Relaxed structures from a DFT study of interstitial Mn in Al8SbAs7 (F-43m)

They can include metastable forms and reference structures, such as a clean host or a free molecule. Learned potentials proposed many of the starting structures, and made any amorphous part.

A periodic cell (Al64As56MnSb8, atomic moments summing to 3.2 μB), relaxed in r2SCAN with forces of up to 0.10 eV/Å left:
129
Lattice="-11.485 0 11.485 0 11.485 11.485 -11.485 11.485 0" pbc="T T T"
As -5.529 2.788 2.861
As -8.68 5.875 2.924
As -11.478 8.613 2.876
As -14.336 11.472 2.872
As -8.615 11.483 2.875
As -11.486 14.355 2.874
Mn -7.286 4.178 4.073
Al -4.199 4.287 4.307
Al -7.2 7.268 4.338
Al -10.054 10.06 4.313
Al -12.909 12.912 4.309
As -5.759 5.712 5.712
As -14.369 8.624 5.748
As -2.874 8.608 5.744
As -11.485 11.482 5.747
Sb -11.478 17.228 5.749
As -8.636 2.902 5.828
Sb -11.494 5.744 5.753
As -8.628 8.649 5.784
Sb -5.743 11.49 5.75
As -14.324 14.338 5.775
As -8.613 14.355 5.752
Al -7.19 4.322 7.247
Al -4.297 7.174 7.174
Al -12.925 10.055 7.175
Al -10.052 12.915 7.177
Al -15.751 12.967 7.23
Al -10.007 7.244 7.25
Al -7.235 10.011 7.263
Al -12.957 15.731 7.256
As -11.467 2.876 8.603
As -14.371 5.748 8.629
As -2.87 5.744 8.614
As -8.619 5.769 8.639
As -17.223 8.609 8.619
As -11.507 8.617 8.624
As -5.729 8.605 8.607
As -0.004 8.614 8.613
As -20.089 11.488 8.614
As -14.368 11.475 8.613
As -8.619 11.493 8.629
As -2.864 11.477 8.61
As -11.473 14.347 8.627
As -17.223 14.354 8.628
As -5.745 14.357 8.618
As -8.608 17.22 8.619
Al -7.231 7.254 10.006
Al -10.001 9.991 9.999
Al -4.298 10.046 10.046
Al -12.986 12.971 9.992
Al -15.73 15.737 10
Al -10.047 4.311 10.055
Al -12.925 7.172 10.062
Al -15.8 10.049 10.058
Al -18.661 12.921 10.06
Al -7.169 12.917 10.051
Al -10.042 15.79 10.055
Al -12.916 18.663 10.052
Sb -11.48 -0.001 11.48
As -14.329 2.875 11.461
As -8.612 2.873 11.484
As -11.479 5.741 11.483
As -20.088 8.619 11.48
As -14.371 8.601 11.489
As -8.615 8.619 11.496
As -17.229 11.486 11.488
Sb -11.496 11.482 11.493
As -5.738 11.47 11.472
As -8.616 14.334 11.471
As -14.36 14.353 11.492
Sb -17.225 17.231 11.492
As -11.488 17.218 11.48
As -14.349 20.096 11.482
Sb -5.796 17.172 11.553
Al -4.234 12.865 12.848
Al -12.905 4.306 12.912
Al -10.05 7.173 12.918
Al -7.168 10.048 12.919
Al -18.664 10.062 12.919
Al -15.8 12.918 12.92
Al -12.929 15.798 12.918
Al -10.082 18.697 12.873
Al -15.754 7.219 12.981
Al -12.988 9.982 12.982
Al -21.476 12.98 12.979
Al -9.988 12.98 12.983
Al -18.721 15.735 12.985
Al -15.729 18.727 12.986
Al -12.966 21.47 12.98
Al -7.27 15.619 13.06
As -14.329 5.752 14.348
As -8.623 11.462 14.341
As -11.514 14.341 14.345
As -8.612 5.747 14.361
As -17.231 8.625 14.357
As -11.473 8.615 14.356
As -14.36 11.488 14.359
As -17.222 14.357 14.36
As -14.356 17.225 14.362
As -17.228 20.101 14.363
Al -7.276 13.039 15.634
Al -12.964 7.243 15.734
Al -15.735 9.997 15.737
Al -18.722 12.983 15.737
Al -21.472 15.733 15.736
Al -10.038 15.72 15.713
Al -12.984 18.729 15.743
Al -15.752 21.501 15.744
Al -10.044 10.047 15.796
Al -12.929 12.916 15.8
Al -15.796 15.798 15.8
Al -18.657 18.661 15.799
As -11.486 11.479 17.221
Sb -5.795 11.536 17.188
As -14.356 14.359 17.228
As -17.227 17.227 17.229
As -20.093 20.098 17.228
Al -12.918 10.05 18.659
Al -10.07 12.887 18.678
Al -15.729 12.984 18.728
Al -12.991 15.741 18.735
Al -18.657 15.796 18.662
Al -21.467 18.723 18.728
Al -15.797 18.662 18.663
Al -18.707 21.483 18.714
Al -12.96 12.982 21.457
Al -15.755 15.744 21.498
Al -18.704 18.701 21.493
Al -21.472 21.48 21.47

A periodic cell (Al32As28MnSb4, charge +2, atomic moments summing to 4.4 μB), relaxed in r2SCAN:
65
Lattice="0 11.485 0 -11.485 0 0 0 0 11.485" pbc="T T T"
As -8.651 2.861 0.029
As -2.873 2.868 0.039
Sb -5.78 5.731 0.036
As -0.011 5.726 0.01
As -8.643 8.582 0.018
As -2.878 8.576 0.025
Sb -0.014 11.445 0.034
As -5.793 11.435 0.05
Al -10.017 1.467 1.515
Al -7.264 4.229 1.52
Al -1.39 4.352 1.513
Al -10.076 7.149 1.463
Al -4.272 7.212 1.515
Al -7.262 9.965 1.518
Al -1.512 9.96 1.52
Al -4.337 1.405 1.554
As -0.018 2.844 2.894
As -5.773 2.862 2.906
As -8.633 5.726 2.889
As -2.898 5.725 2.895
As -5.762 8.583 2.899
As -0.014 8.593 2.889
As -8.643 11.465 2.9
As -2.878 11.453 2.906
Al -1.446 1.411 4.327
Al -7.259 1.468 4.272
Al -10.011 4.237 4.266
Al -4.331 4.295 4.326
Al -7.206 7.149 4.332
Al -1.505 7.218 4.266
Al -10.076 10.019 4.333
Al -4.273 9.966 4.272
As -2.865 2.877 5.736
As -8.638 2.845 5.758
As -5.754 5.726 5.753
Sb -0.008 5.736 5.75
As -8.632 8.593 5.756
As -2.897 8.588 5.76
Sb -5.779 11.446 5.755
As -0.012 11.474 5.753
Al -4.26 1.481 7.148
Al -7.257 4.352 7.131
Al -1.389 9.972 7.13
Al -10.071 1.411 7.186
Al -1.494 4.247 7.236
Al -10.01 7.219 7.247
Al -4.331 7.153 7.185
Al -7.264 9.961 7.254
As -11.479 2.876 8.606
As -5.783 2.868 8.613
As -8.638 5.726 8.638
As -2.865 5.747 8.607
As -5.77 8.576 8.619
As -0.02 8.589 8.639
As -2.875 11.443 8.616
As -8.651 11.454 8.621
Al -1.408 1.481 10.001
Al -4.261 4.335 10.002
Al -7.259 7.212 10.014
Al -10.016 9.965 10.014
Al -7.298 1.404 10.078
Mn -4.333 1.415 10.072
Al -10.07 4.296 10.071
Al -1.444 7.153 10.073
Al -4.337 9.93 10.077

A periodic cell (Al32As28MnSb4, charge +2, atomic moments summing to 4.4 μB), relaxed in r2SCAN with forces of up to 0.14 eV/Å left:
65
Lattice="0 11.485 0 -11.485 0 0 0 0 11.485" pbc="T T T"
Sb -0.016 0.024 0.001
Sb -5.728 5.739 0
Al -1.442 4.314 1.3
Al -4.327 1.428 1.407
Al -9.918 1.466 1.438
Al -10.049 7.194 1.408
Al -4.291 7.326 1.437
Al -7.179 10.064 1.414
Al -7.248 4.26 1.486
Al -1.497 9.992 1.485
As -5.76 2.86 2.84
As -0.01 2.856 2.831
As -2.903 5.748 2.829
As -8.617 5.774 2.847
As -11.469 8.624 2.849
As -2.896 11.481 2.839
As -5.761 8.634 2.874
As -8.608 11.481 2.874
Al -7.249 1.506 4.241
Al -9.933 4.265 4.235
Al -1.492 7.308 4.236
Al -4.249 9.992 4.24
Al -1.449 1.331 4.29
Al -4.427 4.309 4.29
Mn -1.443 4.32 4.29
Al -7.179 7.181 4.3
Al -10.06 10.062 4.3
As -11.479 -0.001 5.74
Sb -5.737 0.018 5.721
As -2.911 2.846 5.731
As -8.623 2.876 5.745
As -5.76 5.762 5.742
As -8.595 8.646 5.713
As -2.88 8.62 5.745
Sb -11.414 5.825 5.803
Al -10.054 1.434 7.168
Al -7.186 4.323 7.159
Al -4.322 7.187 7.167
Al -7.227 10.013 7.237
Al -1.431 10.058 7.158
Al -4.299 1.456 7.304
Al -1.499 4.26 7.278
Al -9.896 7.346 7.313
As -8.615 0.019 8.601
As -11.475 2.876 8.596
As -5.767 2.899 8.608
As -8.599 5.747 8.617
As -2.881 5.768 8.598
As -5.736 8.624 8.602
As -0.01 8.642 8.617
As -2.857 11.474 8.608
Al -7.18 1.436 10.041
Al -1.496 1.506 9.968
Al -10.059 4.323 10.03
Al -4.248 4.257 9.967
Al -1.431 7.181 10.033
Al -7.221 7.254 9.994
Al -9.986 10.019 9.993
Al -4.321 10.062 10.04
As -5.751 0.007 11.467
As -8.608 2.902 11.452
As -2.894 2.86 11.458
As -11.471 5.767 11.454
As -8.612 8.628 11.474
As -2.854 8.633 11.45

A periodic cell (Al32As28MnSb4, charge +2, net moment 5 μB), relaxed in HSE06:
65
Lattice="0 11.485 0 -11.485 0 0 0 0 11.485" pbc="T T T"
As -2.859 2.859 0.006
Sb -5.733 5.745 0.001
Sb -11.458 11.47 0.001
Al -10.027 7.177 1.309
Al -4.297 1.421 1.426
Al -7.167 4.166 1.436
Al -1.424 4.295 1.423
Al -1.551 10.035 1.436
Al -7.145 10.058 1.413
Al -9.984 1.492 1.489
Al -4.227 7.219 1.489
As -8.574 0.011 2.841
As -8.564 5.728 2.831
As -11.474 8.638 2.833
As -5.707 8.63 2.841
As -2.864 0.006 2.883
As -5.712 2.853 2.883
As -0.002 2.862 2.862
As -2.857 5.716 2.862
Al -1.418 1.424 4.311
Al -7.222 1.491 4.252
Al -9.987 4.182 4.255
Al -4.294 4.3 4.312
Mn -10.033 7.163 4.306
Al -7.04 7.177 4.294
Al -1.537 7.217 4.255
Al -4.227 9.983 4.252
Al -10.027 10.162 4.295
As -2.881 2.837 5.73
As -8.564 8.639 5.743
Sb -5.733 11.47 5.726
As -11.483 0.003 5.751
As -8.595 2.862 5.755
Sb -0.083 5.637 5.835
As -5.715 5.721 5.75
As -2.857 8.61 5.755
Al -10.044 1.424 7.171
Al -4.254 1.465 7.246
Al -7.155 4.295 7.176
Al -4.294 7.159 7.171
Al -1.424 10.049 7.177
Al -1.591 4.126 7.345
Al -9.987 7.216 7.29
Al -7.167 10.035 7.305
As -8.614 0.006 8.617
As -11.462 2.837 8.634
As -5.739 2.859 8.612
As -8.595 5.716 8.609
As -2.881 5.741 8.634
As -5.711 8.588 8.618
As -0.003 8.609 8.61
As -2.86 11.465 8.612
Al -1.493 1.464 10.007
Al -4.254 4.226 10.006
Al -10.044 4.3 10.047
Al -7.222 7.22 9.979
Al -1.418 7.159 10.047
Al -9.984 9.982 9.979
Al -7.158 1.421 10.05
Al -4.297 10.045 10.051
As -8.614 2.854 11.465
As -11.483 5.721 11.468
As -8.574 8.63 11.46
As -2.864 8.589 11.465
As -5.72 11.483 11.474

A periodic cell (Al32As28MnSb4, charge +1, net moment 4 μB), relaxed in HSE06 with forces of up to 0.10 eV/Å left:
65
Lattice="0 11.485 0 -11.485 0 0 0 0 11.485" pbc="T T T"
As -0.032 5.753 0.015
As -8.63 8.641 0.002
Al -9.919 1.482 1.437
Al -4.333 1.453 1.426
Al -1.498 4.289 1.399
Al -10.072 7.199 1.419
Al -4.304 7.351 1.437
Al -7.192 10.078 1.425
Al -7.252 4.292 1.492
Al -1.493 10.019 1.492
As -2.899 0.016 2.846
As -11.433 2.861 2.836
As -5.769 2.887 2.846
As -2.925 5.837 2.836
As -8.612 0.017 2.879
As -8.62 5.801 2.859
As -11.469 8.651 2.859
As -5.769 8.659 2.878
Al -9.925 4.264 4.236
Mn -1.497 4.287 4.247
Al -1.521 7.346 4.236
Al -1.472 1.405 4.271
Al -7.258 1.532 4.251
Al -4.381 4.315 4.271
Al -7.183 7.205 4.309
Al -4.254 10.012 4.251
Al -10.066 10.088 4.309
Sb -5.749 0.037 5.726
As -0.017 0.033 5.734
As -5.753 5.769 5.734
As -8.607 8.663 5.724
As -8.618 2.897 5.771
As -2.91 2.876 5.787
Sb -11.441 5.83 5.774
As -2.889 8.652 5.77
Al -10.067 1.453 7.175
Al -7.186 4.347 7.176
Al -4.332 7.204 7.175
Al -7.236 10.034 7.238
Al -1.439 10.085 7.175
Al -4.308 1.478 7.302
Al -1.498 4.288 7.299
Al -9.934 7.337 7.287
As -8.626 0.037 8.609
As -2.869 0.018 8.621
As -11.475 2.897 8.615
As -5.767 2.917 8.62
As -8.623 5.766 8.618
As -2.889 5.796 8.615
As -5.749 8.645 8.608
As -0.019 8.648 8.618
Al -7.189 1.457 10.046
Al -1.502 1.528 9.984
Al -4.257 4.283 9.984
Al -7.246 7.273 9.992
Al -9.998 10.024 9.992
Al -4.329 10.082 10.046
Al -10.075 4.347 10.055
Al -1.438 7.195 10.055
As -5.761 0.025 11.476
Sb -0.01 0.037 11.48
As -8.608 2.926 11.459
As -2.909 2.876 11.47
Sb -5.749 5.775 11.48
As -2.859 8.663 11.459

A periodic cell (Al32As28MnSb4, net moment 3 μB), relaxed in HSE06:
65
Lattice="0 11.485 0 -11.485 0 0 0 0 11.485" pbc="T T T"
As -0.03 5.72 0.007
Al -4.395 1.486 1.383
Al -1.46 4.248 1.44
Al -10.078 7.172 1.412
Al -7.185 10.04 1.411
Al -9.93 1.529 1.527
Mn -1.54 1.687 1.518
Al -7.248 4.268 1.474
Al -4.231 7.253 1.486
Al -1.494 9.959 1.468
As -2.869 0.015 2.842
As -2.865 5.738 2.841
As -8.592 5.798 2.842
As -5.736 8.634 2.845
As -5.759 2.902 2.856
As -11.47 8.623 2.852
As -8.603 11.459 2.858
As -11.36 2.91 2.988
Al -7.259 1.517 4.22
Al -1.51 7.252 4.207
Al -9.912 4.345 4.296
Al -4.301 4.319 4.277
Al -7.162 7.206 4.298
Al -4.273 9.999 4.251
Al -10.054 10.052 4.299
Al -1.406 1.491 4.366
Sb -5.746 0.045 5.721
As -8.604 2.89 5.747
As -2.879 2.902 5.735
As -5.741 5.756 5.717
Sb -0.014 5.786 5.733
As -8.612 8.628 5.726
As -2.868 8.633 5.713
As 0 11.477 5.737
Al -4.323 7.205 7.138
Al -10.065 1.453 7.152
Al -4.244 1.517 7.234
Al -7.18 4.327 7.158
Al -1.497 4.269 7.223
Al -9.991 7.259 7.235
Al -7.234 10.013 7.21
Al -1.435 10.042 7.16
As -8.608 0.04 8.584
As -11.481 2.892 8.592
As -5.767 2.89 8.582
As -8.624 5.746 8.6
As -2.866 5.797 8.569
As -5.75 8.628 8.588
As -0.011 8.628 8.619
As -2.883 11.459 8.578
Al -1.55 1.526 9.907
Al -4.318 4.345 9.893
Al -9.96 9.999 9.937
Al -7.176 1.453 10.04
Al -10.07 4.324 10.046
Al -7.259 7.258 9.967
Al -4.324 10.051 10.029
Al -1.435 7.172 10.054
As -3.011 2.904 11.34
Sb -11.469 0.034 11.446
As -2.876 8.622 11.445
As -8.616 2.893 11.455
Sb -5.757 5.785 11.477
As -8.643 8.627 11.472
As -5.764 11.475 11.459

A periodic cell (Al32As28MnSb4, charge -1, net moment 2 μB), relaxed in HSE06:
65
Lattice="0 11.485 0 -11.485 0 0 0 0 11.485" pbc="T T T"
Sb -5.771 5.711 0.055
Al -4.251 1.401 1.388
Al -1.432 4.326 1.423
Al -10.08 7.231 1.388
Al -7.155 10.049 1.423
Al -9.96 1.521 1.493
Al -4.244 7.237 1.485
Al -1.484 9.997 1.482
Al -7.29 4.191 1.551
As -5.532 2.862 2.83
As -0.02 2.881 2.831
As -8.619 5.949 2.83
As -8.601 11.461 2.831
As -2.839 0.009 2.86
As -2.832 5.78 2.864
As -11.472 8.642 2.86
As -5.701 8.65 2.864
Mn -7.455 4.026 4.073
Al -7.274 1.544 4.153
Al -9.937 4.207 4.153
Al -1.425 1.456 4.291
Al -4.221 4.305 4.29
Al -7.176 7.261 4.29
Al -1.45 7.25 4.252
Al -4.231 10.032 4.252
Al -10.026 10.056 4.291
As -11.466 0.015 5.716
Sb -5.765 0.061 5.692
Sb -11.421 5.716 5.692
As -5.75 5.731 5.701
As -2.855 8.627 5.734
As -2.829 2.887 5.754
As -8.594 8.652 5.754
As -8.579 2.902 5.943
Al -10.06 1.421 7.202
Al -4.245 1.508 7.214
Al -1.455 4.278 7.229
Al -9.974 7.236 7.214
Al -4.3 7.181 7.151
Al -7.203 10.026 7.229
Al -1.417 10.065 7.159
Al -7.149 4.333 7.278
As -8.593 0.015 8.614
As -2.86 0.007 8.589
As -11.466 2.889 8.614
As -5.688 2.889 8.642
As -8.593 5.794 8.642
As -2.869 5.76 8.598
As -11.474 8.621 8.59
As -5.721 8.613 8.598
Al -7.157 1.452 10.038
Al -1.478 1.501 9.974
Al -10.03 4.324 10.038
Al -4.229 4.275 10.025
Al -1.43 7.19 10.029
Al -7.206 7.252 10.025
Al -9.98 10.004 9.974
Al -4.292 10.051 10.029
As -8.607 2.874 11.442
Sb -11.468 0.014 11.474
As -2.837 2.88 11.472
As -11.484 5.754 11.46
As -8.601 8.644 11.472
As -2.863 8.618 11.466
As -5.727 11.483 11.46

A periodic cell (Al32As28MnSb4, charge +3, net moment 2 μB), relaxed in HSE06 with forces of up to 0.12 eV/Å left:
65
Lattice="0 11.485 0 -11.485 0 0 0 0 11.485" pbc="T T T"
Sb -0.022 0.036 0.008
As -2.905 2.88 0.001
Sb -5.751 5.764 0.009
As -8.625 8.644 0.017
Al -1.453 4.333 1.326
Al -4.343 1.442 1.42
Al -9.904 1.478 1.427
Al -10.069 7.202 1.418
Al -4.307 7.366 1.426
Al -7.183 10.087 1.42
Al -7.257 4.277 1.503
Al -1.508 10.014 1.502
As -0.011 2.861 2.846
As -2.924 5.774 2.846
As -8.613 0.013 2.889
As -2.901 0.027 2.854
As -5.758 2.885 2.855
As -8.62 5.804 2.859
As -11.468 8.65 2.86
As -5.772 8.656 2.888
Al -7.258 1.534 4.235
Al -9.913 4.267 4.217
Mn -1.447 4.337 4.242
Al -1.519 7.357 4.218
Al -4.253 10.013 4.235
Al -1.458 1.367 4.31
Al -4.419 4.328 4.31
Al -7.181 7.199 4.313
Al -10.072 10.089 4.313
Sb -5.754 0.032 5.738
As -2.906 2.88 5.746
As -8.604 8.667 5.71
As -0.004 0.021 5.751
As -8.63 2.893 5.773
Sb -11.455 5.815 5.806
As -5.766 5.781 5.752
As -2.893 8.641 5.773
Al -10.071 1.446 7.18
Al -7.183 4.343 7.168
Al -4.34 7.199 7.179
Al -1.442 10.088 7.168
Al -4.3 1.484 7.296
Al -1.516 4.271 7.307
Al -9.896 7.375 7.305
Al -7.247 10.023 7.25
As -8.624 0.043 8.615
As -2.87 0.013 8.62
As -11.478 2.893 8.614
As -5.771 2.915 8.619
As -8.621 5.75 8.619
As -2.893 5.793 8.615
As -5.742 8.646 8.614
As -0.036 8.649 8.619
Al -7.183 1.456 10.049
Al -1.51 1.529 9.966
Al -4.256 4.275 9.966
Al -7.252 7.289 9.973
Al -9.981 10.018 9.974
Al -4.332 10.087 10.05
Al -10.075 4.34 10.051
Al -1.446 7.195 10.051
As -5.762 0.025 11.476
As -8.607 2.927 11.458
As -0.002 5.783 11.469
As -2.858 8.664 11.457

A periodic cell (Al32As28MnSb4, charge +5), relaxed in HSE06 with forces of up to 0.12 eV/Å left:
65
Lattice="0 11.485 0 -11.485 0 0 0 0 11.485" pbc="T T T"
As -8.615 8.598 0.043
As -2.877 2.835 0.132
Sb -5.728 5.739 0.05
Al -4.483 1.43 1.449
Mn -1.411 1.401 1.415
Al -10.078 7.17 1.439
Al -7.178 10.066 1.442
Al -9.873 1.57 1.545
Al -7.247 4.244 1.514
Al -1.452 4.474 1.455
Al -4.232 7.28 1.512
Al -1.563 9.903 1.569
As -8.604 5.78 2.849
As -2.876 0.078 2.864
As -0.117 2.845 2.882
As -5.767 2.893 2.909
As -2.909 5.762 2.91
As -11.466 8.628 2.88
As -5.761 8.627 2.859
As -8.636 11.461 2.892
Al -7.251 1.51 4.266
Al -9.88 4.348 4.323
Al -4.337 4.325 4.336
Al -7.166 7.185 4.33
Al -1.511 7.28 4.25
Al -4.31 9.945 4.318
Al -10.067 10.05 4.342
Al -1.447 1.429 4.471
Sb -0.064 5.738 5.729
As -5.753 5.751 5.749
As -8.619 8.618 5.731
Sb -5.768 0.013 5.755
As -8.63 2.851 5.768
As -2.913 2.888 5.76
As -2.873 8.63 5.76
As 0.001 11.467 5.771
Al -10.077 1.424 7.18
Al -1.509 4.238 7.25
Al -7.173 4.332 7.17
Al -9.951 7.229 7.224
Al -4.337 7.188 7.166
Al -7.244 9.976 7.241
Al -1.445 10.063 7.173
Al -4.253 1.502 7.252
As -8.618 0.033 8.606
As -5.773 2.844 8.618
As -11.457 2.897 8.617
As -8.616 5.729 8.617
As -2.855 5.775 8.596
As -5.737 8.622 8.617
As -0.055 8.589 8.597
As -2.891 11.459 8.635
Al -9.856 9.852 9.842
Al -1.559 1.587 9.868
Al -4.315 4.339 9.874
Al -7.217 7.23 9.963
Al -7.19 1.425 10.073
Al -10.056 4.339 10.058
Al -1.439 7.165 10.073
Al -4.347 10.053 10.066
As -8.619 2.9 11.458
As -11.48 5.756 11.477
As -2.878 8.633 11.458
As -5.779 11.47 11.477
Sb -0.003 11.459 11.469

A periodic cell (Al32As28MnSb4, charge +3, net moment 4 μB), relaxed in HSE06 with forces of up to 0.15 eV/Å left:
65
Lattice="0 11.485 0 -11.485 0 0 0 0 11.485" pbc="T T T"
As -5.73 0.009 0.025
As -2.857 2.871 0.018
As -11.473 5.752 0.025
As -8.61 8.624 0.018
Al -4.288 1.441 1.431
Al -7.333 4.148 1.405
Al -1.423 4.309 1.424
Al -10.041 7.194 1.43
Al -4.101 7.38 1.387
Al -7.173 10.059 1.424
Al -9.982 1.5 1.531
Al -1.46 10.021 1.524
Mn -5.704 5.778 2.796
As -2.868 0.017 2.877
As -5.727 2.913 2.887
As -0.009 2.884 2.883
As -2.896 5.743 2.889
As -8.569 5.755 2.887
As -11.465 8.613 2.877
As -5.738 8.585 2.889
As -8.597 11.473 2.883
Al -1.401 1.408 4.317
Al -7.247 1.523 4.278
Al -9.958 4.234 4.278
Al -1.486 7.284 4.278
Al -4.197 9.995 4.277
Al -10.073 10.08 4.317
Al -4.21 4.212 4.461
Al -7.269 7.272 4.46
As -5.735 5.747 5.746
Sb -0.001 5.741 5.731
Sb -5.74 11.48 5.731
As -11.473 0.009 5.759
As -2.797 2.811 5.807
As -8.613 2.868 5.779
As -2.856 8.626 5.778
As -8.67 8.684 5.807
Al -10.052 1.43 7.195
Al -7.18 4.301 7.195
Al -4.286 7.195 7.191
Al -1.411 10.071 7.186
Al -4.24 1.492 7.277
Al -1.465 4.264 7.277
Al -9.99 7.241 7.277
Al -7.218 10.016 7.278
As -8.604 0.018 8.621
As -11.463 2.877 8.622
As -5.747 2.877 8.627
As -8.604 5.735 8.627
As -2.863 5.762 8.623
As -5.719 8.618 8.622
As -0.003 8.625 8.622
As -2.857 11.478 8.623
Al -1.483 1.523 9.991
Al -4.192 4.227 9.985
Al -1.391 7.162 10.044
Al -7.254 7.289 9.985
Al -9.958 9.999 9.991
Al -4.32 10.091 10.045
Al -7.153 1.409 10.051
Al -10.073 4.329 10.051
As -8.667 2.815 11.421
Sb -5.735 5.747 11.446
As -2.779 8.702 11.401
Sb -11.48 0.002 11.473

A periodic cell (Al32As28MnSb4, charge +5, net moment 4 μB), relaxed in HSE06 with forces of up to 0.21 eV/Å left:
65
Lattice="0 11.485 0 -11.485 0 0 0 0 11.485" pbc="T T T"
As -2.944 2.918 0.009
Sb -5.774 5.729 0.011
As -8.627 8.611 0.027
Al -4.453 1.445 1.444
Mn -1.443 1.465 1.422
Al -1.45 4.444 1.432
Al -10.087 7.188 1.43
Al -7.196 10.086 1.422
Al -9.93 1.539 1.501
Al -7.28 4.251 1.51
Al -4.24 7.315 1.504
Al -1.519 9.945 1.498
As -8.622 5.791 2.848
As -2.93 0.014 2.907
As -5.772 2.905 2.893
As -0.029 2.921 2.925
As -2.925 5.748 2.895
As -11.481 8.634 2.873
As -5.809 8.614 2.857
As -8.644 11.469 2.884
Al -7.273 1.538 4.234
Al -1.519 7.309 4.228
Al -9.895 4.323 4.286
Al -4.361 4.335 4.34
Al -7.196 7.177 4.33
Al -4.3 9.93 4.28
Al -10.082 10.068 4.331
Al -1.464 1.446 4.431
Sb -5.771 0.008 5.745
As -2.915 2.905 5.749
Sb -0.042 5.735 5.744
As -5.77 5.762 5.748
As -8.631 8.63 5.719
As -0.013 0.004 5.758
As -8.63 2.866 5.78
As -2.887 8.616 5.777
Al -10.086 1.436 7.178
Al -7.18 4.336 7.164
Al -4.349 7.178 7.173
Al -9.97 7.287 7.235
Al -7.255 9.986 7.237
Al -1.443 10.08 7.169
Al -4.249 1.536 7.254
Al -1.525 4.252 7.259
As -8.608 0.04 8.585
As -11.478 2.896 8.612
As -5.799 2.864 8.612
As -8.634 5.724 8.617
As -2.868 5.791 8.599
As -5.739 8.632 8.606
As -0.051 8.605 8.598
As -2.906 11.464 8.618
Al -9.87 9.898 9.845
Al -1.52 1.537 9.906
Al -4.293 4.321 9.879
Al -7.25 7.296 9.957
Al -7.198 1.434 10.066
Al -10.082 4.336 10.063
Al -1.448 7.186 10.066
Al -4.354 10.069 10.06
Sb -11.414 11.381 11.39
As -5.78 0.004 11.476
As -8.633 2.896 11.456
As -0.009 5.774 11.474
As -2.897 8.633 11.453

A periodic cell (Al32As28MnSb4, charge +2, net moment 5 μB), relaxed in DD-RSH-CAM:
65
Lattice="0 11.485 0 -11.485 0 0 0 0 11.485" pbc="T T T"
As -2.86 2.858 0.005
Sb -5.732 5.747 0
Sb -11.456 11.471 0
Al -10.026 7.177 1.301
Al -4.297 1.421 1.427
Al -7.161 4.16 1.43
Al -1.425 4.294 1.422
Al -1.556 10.041 1.43
Al -7.144 10.06 1.411
Al -9.983 1.492 1.488
Al -4.226 7.219 1.488
As -8.571 0.014 2.839
As -8.553 5.716 2.82
As -5.704 8.633 2.839
As -0.001 8.649 2.822
As -2.865 0.007 2.882
As -5.71 2.852 2.882
As -0.004 2.86 2.86
As -2.859 5.715 2.86
Al -1.419 1.424 4.311
Al -7.22 1.492 4.251
Al -9.989 4.175 4.257
Al -4.293 4.299 4.311
Mn -10.034 7.165 4.305
Al -7.032 7.177 4.294
Al -1.543 7.215 4.258
Al -4.227 9.984 4.252
Al -10.027 10.17 4.295
As -2.883 2.835 5.73
Sb -5.732 11.472 5.725
As 0 0.006 5.752
As -8.592 2.859 5.757
Sb -0.095 5.625 5.847
As -5.713 5.719 5.752
As -2.859 8.612 5.757
As -8.553 8.65 5.755
Al -10.043 1.424 7.172
Al -4.255 1.464 7.246
Al -7.155 4.294 7.177
Al -4.294 7.16 7.172
Al -1.425 10.049 7.178
Al -9.99 7.214 7.297
Al -7.161 10.041 7.31
Al -1.599 4.119 7.353
As -8.613 0.008 8.618
As -11.461 2.835 8.636
As -5.738 2.859 8.613
As -8.593 5.715 8.612
As -2.883 5.742 8.636
As -5.71 8.589 8.619
As -0.004 8.611 8.612
As -2.86 11.466 8.613
Al -1.493 1.463 10.008
Al -4.255 4.226 10.007
Al -10.044 4.299 10.047
Al -7.22 7.22 9.979
Al -1.419 7.16 10.047
Al -9.984 9.984 9.979
Al -7.159 1.421 10.05
Al -4.297 10.044 10.051
As -5.719 -0.001 11.472
As -8.614 2.853 11.463
As 0.001 5.719 11.466
As -8.571 8.633 11.457
As -2.865 8.589 11.464

A periodic cell (Al32As28MnSb4, charge +1, net moment 4 μB), relaxed in DD-RSH-CAM:
65
Lattice="0 11.485 0 -11.485 0 0 0 0 11.485" pbc="T T T"
Sb -0.011 0.043 -0.001
Sb -5.743 5.775 0
As -8.627 8.643 -0.001
Al -9.905 1.478 1.436
Al -4.332 1.454 1.428
Al -1.49 4.296 1.352
Al -10.065 7.206 1.419
Al -4.307 7.365 1.436
Al -7.196 10.074 1.427
Al -7.255 4.288 1.491
Al -1.497 10.016 1.491
As -2.902 0.012 2.843
As -11.443 2.853 2.824
As -5.774 2.884 2.844
As -2.932 5.828 2.825
As -8.61 0.012 2.879
As -8.617 5.804 2.854
As -11.467 8.653 2.854
As -5.773 8.66 2.878
Al -7.263 1.532 4.248
Al -9.911 4.264 4.234
Al -1.521 7.36 4.234
Al -4.254 10.007 4.248
Al -1.466 1.367 4.282
Al -4.419 4.32 4.282
Mn -1.485 4.299 4.256
Al -7.189 7.209 4.306
Al -10.061 10.081 4.306
Sb -5.748 0.037 5.724
As -0.005 0.02 5.746
As -5.766 5.781 5.746
As -8.606 8.665 5.723
As -8.618 2.894 5.769
As -2.928 2.858 5.782
Sb -11.418 5.853 5.792
As -2.892 8.652 5.769
Al -10.061 1.454 7.181
Al -7.195 4.342 7.18
Al -4.332 7.21 7.181
Al -7.237 10.034 7.241
Al -1.444 10.076 7.18
Al -4.319 1.467 7.32
Al -1.502 4.284 7.305
Al -9.91 7.36 7.316
As -8.625 0.037 8.611
As -2.866 0.011 8.621
As -11.474 2.895 8.614
As -5.774 2.919 8.621
As -8.615 5.767 8.624
As -2.89 5.797 8.614
As -5.749 8.646 8.61
As -0.019 8.655 8.624
Al -7.191 1.457 10.046
Al -1.505 1.527 9.978
Al -10.07 4.343 10.047
Al -4.259 4.281 9.978
Al -1.443 7.2 10.047
Al -7.242 7.274 9.996
Al -9.997 10.028 9.996
Al -4.329 10.079 10.046
As -5.762 0.024 11.478
As -8.608 2.927 11.453
As -2.914 2.872 11.458
As -0.019 5.767 11.483
As -2.858 8.662 11.454
